Computed values

formula; symmetry; theory; result
hexagonal Zn5Sr; P6/mmm, hexagonal; r2SCAN; "unscreened plasma energy of the conduction electrons 6.05 eV; minimum unscreened plasma energy over polarizations 5.66 eV; lowest plasmon energy ħω_pl 11.60 eV; plasmonic figure of merit −ε′/ε″ at 633 nm 0.20; total solar absorptance of an opaque surface 32 %; VLT (10 nm film) 16 %"
monoclinic PuCu3Cs2Cl12; C2/m, monoclinic; r2SCAN+U+rVV10; "average Bader charge of Cs 0.92 e; average Bader charge of Cu 1.01 e; average Bader charge of Pu 2.26 e; average Bader charge of Cl -0.59 e"
CsKPH; P3m1; r2SCAN+rVV10; volume per atom 29.7 Å3/atom
tetragonal pentaerythritol (C5H12O4); -; r2SCAN+rVV10 shifted to the HSE06 gap; "ordinary-ray index of refraction at a wavelength of 589 nm 1.59; c-axis refractive index at 589 nm 1.57"
orthorhombic Ir5Mo3; Amm2, orthorhombic; r2SCAN; "real relative permittivity (n² − k²) at 633 nm 8.7; absorptive part ε_2 of the complex permittivity for 633 nm light 41"
rhombohedral Bi2HgK2Cs2; R-3m, rhombohedral; r2SCAN+rVV10; "energy above the convex hull 25 meV atom⁻¹; cohesive energy 1.80 eV per atom; crystal density 4.47 g cm⁻³; formation energy E_f calculated with spin–orbit coupling (SOC) -0.495 eV per atom"
tetragonal CuCo2Zr; P4/mmm, tetragonal; r2SCAN; "EFG V_zz (Zr) 0.31 ×10²¹ V/m²; asymmetry parameter η of the Zr EFG tensor 0.00; absolute value of the nuclear quadrupole coupling constant of zirconium 1.33 MHz; maximum zirconium nuclear quadrupole resonance (NQR) frequency 0.399 MHz; EFG V_zz (Co) 2.94 ×10²¹ V/m²; asymmetry parameter η of the Co EFG tensor 0.04"
hexagonal strontium nickelate; -; r2SCAN+U shifted to the HSE06 gap; "ordinary-ray index of refraction at a wavelength of 589 nm 2.46; c-axis refractive index at 589 nm 2.76"
triclinic C12H9NO3; P-1, triclinic; r2SCAN+rVV10; "average volume of carbon atoms by Bader partitioning 10.9 Å^3; average volume of hydrogen atoms by Bader partitioning 5.8 Å^3; average volume of oxygen atoms by Bader partitioning 16.1 Å^3; average volume of nitrogen atoms by Bader partitioning 6.7 Å^3"
cubic Zn2Ru3La5; I213, cubic; r2SCAN; "plasma frequency ω_p 1.36 eV; √⟨v_F²⟩ 2.00 ×10⁵ m/s; ρλ 58.0 ×10⁻¹⁶ Ω m²"
Hf3GaCN; P-3m1; r2SCAN; "C 2p electron count per atom (filled states) 3.3; carbon 2p band centre (filled states only, Fermi level at zero) -3.42 eV; N 2p electron count per atom (filled states) 4.1; nitrogen 2p band centre (filled states only, Fermi level at zero) -5.73 eV"
TiVCP; P-6m2; r2SCAN; "plasma frequency ω_p 2.18 eV; √⟨v_F²⟩ 2.44 ×10⁵ m/s; ρλ 30.5 ×10⁻¹⁶ Ω m²; ω_p,min 2.17 eV; ħω_p (max) 2.18 eV; ρ_0λ along the best axis 28.6 ×10⁻¹⁶ Ω m²"
orthorhombic VBeKSe3; Cmcm, orthorhombic; r2SCAN; net magnetization 0.00 Bohr magnetons per atom
triclinic Zn2HgTl2I6; P-1, triclinic; r2SCAN+rVV10; "Zn 3d-band center vs. VBM (occupied states) -6.41 eV; I 5p electron count per atom (filled states) 5.4; I 5p-band center vs. VBM (occupied states) -1.64 eV"
MnInO3; P21/m; r2SCAN+U shifted to the HSE06 gap; "RI at 589 nm (vibration direction 9° from a) 2.05; refractive index at 589 nm nearly normal to the ab plane 2.28; n (E ∥ b, λ = 589 nm) 2.47"
tetragonal AlAuCu2; I4/mmm, tetragonal; r2SCAN; "absolute value of the nuclear quadrupole coupling constant of aluminum 2.05 MHz; maximum aluminum nuclear quadrupole resonance (NQR) frequency 0.616 MHz"